Formula	Space group	System	Method	Remark	Magnetic moment [μB/atom]
Ti3PbO	Pm-3m	-	optB88-vdW	-	0.5
Cs2KTiF6	Fm-3m	-	optB86b-vdW+SOC	-	0.1
rosiaite-type NiSb2O6	P-31m	at 3 GPa	LDA	-	0.2
LiCa2RuO6	I4/m	+0.8% strain applied along the [110] axis	HSE	-	0.1
Mn6SiGeC2	I-42m	+3% biaxial strain parallel to (001), zero out-of-plane strain	GGA-PBEsol	doubtful	0.2
TiCl3	-	sheet, +2% uniaxial strain along a shortest lattice vector	r²SCAN	-	0.2
Gd2MoO2	I4/mmm	-1% strain applied along the [001] axis	HSE	-	3.6
NaRhF6	R-3	-	HSE	-	0.2